DFT results

- SrPdAl2 [Cmcm]: DFT-r2SCAN elastic constant (C44) 27.3 GPa, elastic constant (C55) 58.0 GPa, elastic constant (C66) 26.8 GPa